formula & space group & theory & result \\
\hline
tetragonal Y8InSn5 & I-4, no. 82 & r²SCAN & volume per atom 29 Å3/atom \\
monoclinic SrMnS2 & P2_1/c, no. 14 & r2SCAN shifted to the HSE06 gap & threshold energy for direct absorption of 1 per micrometer 3.50 eV; calculated optical absorption onset relative to Eg 0.27 eV; threshold energy for direct absorption of 10 per micrometer 3.84 eV; direct optical absorption coefficient α at λ = 589 nm 0.00 per μm; ideal solar cell efficiency for a 0.5 μm thick absorber with direct absorption only 1.4 % \\
hexagonal Ca5LaIn3 & P6_3/mcm, no. 193 & r²SCAN & spontaneous magnetization 0.049 T; DOS spin polarization at EF -6 % \\
tetragonal Zn2InGa2 & I4/mmm, no. 139 & r²SCAN & shear modulus 25.5 GPa; Young's modulus E 67.0 GPa; Poisson's ratio 0.31; ρ_calc 6.85 g/cm^3; bulk modulus B 59.1 GPa; Ranganathan–Ostoja-Starzewski anisotropy index 1.2 \\
monoclinic SrFeO3 & P2_1/m, no. 11 & r2SCAN+U & me* 1.10 m_0 \\
orthorhombic V2Ru5Si & Pbam, no. 55 & r²SCAN & principal component of the electric field gradient at the vanadium site -1.99 ×10²¹ V/m²; V quadrupolar asymmetry parameter ηQ 0.88; abs(CQ) for V 2.50 MHz; maximum vanadium nuclear quadrupole resonance (NQR) frequency 0.491 MHz; principal component of the electric field gradient at the silicon site 2.32 ×10²¹ V/m²; Si quadrupolar asymmetry parameter ηQ 0.14 \\
orthorhombic HgZn3S4 & Pmn2_1, no. 31 & r2SCAN shifted to the HSE06 gap & calculated optical absorption onset relative to Eg 0.06 eV; threshold energy for direct absorption of 10 per micrometer 3.63 eV; direct optical absorption coefficient α at λ = 589 nm 0.00 per μm; ideal solar cell efficiency for a 0.5 μm thick absorber with direct absorption only 12.7 % \\
hcp Cu & - & r²SCAN & volume-specific absorption cross-section σ_abs/V of a small sphere in H₂O (400–700 nm) 22 μm²/μm³; volume-specific absorption cross-section σ_abs/V of a small sphere in H₂O (700–1350 nm) 3.6 μm²/μm³ \\
monoclinic ScPaTe4 & C2/m, no. 12 & r2SCAN+rVV10 & Sc 3d PDOS per atom integrated over occupied states 1.7; band center ε_3d − E_VBM of occupied Sc states -1.76 eV; Pa 6d PDOS per atom integrated over occupied states 2.9; Pa 5f PDOS per atom integrated over occupied states 1.6; band center ε_5f − E_VBM of occupied Pa states -1.04 eV; Te 5s PDOS per atom integrated over occupied states 1.7 \\
hexagonal YPd3Zn2 & P6/mmm, no. 191 & r²SCAN & interband part of Im ε(ω) at a photon energy of 0.5 eV 84; interband part of Im ε(ω) at a photon energy of 0.75 eV 35; interband part of Im ε(ω) at a photon energy of 1 eV 34; interband part of Im ε(ω) at a photon energy of 1.25 eV 26; interband part of Im ε(ω) at a photon energy of 1.5 eV 21; interband part of Im ε(ω) at a photon energy of 2 eV 17 \\
rhombohedral C12H24Al2F12N24Zn3 & R-3, no. 148 & r2SCAN+rVV10 & average partial charge on zinc by Bader partitioning 1.37 e; average partial charge on aluminum by Bader partitioning 2.63 e; average partial charge on carbon by Bader partitioning 1.39 e; average partial charge on nitrogen by Bader partitioning -1.09 e; average partial charge on hydrogen by Bader partitioning 0.43 e; average partial charge on fluorine by Bader partitioning -0.86 e \\
Cs8AuI3Br4 & R-3m & r2SCAN+rVV10 & Br 4p PDOS per atom integrated over occupied states 5.8; band center ε_4p − E_VBM of occupied Br states -1.34 eV \\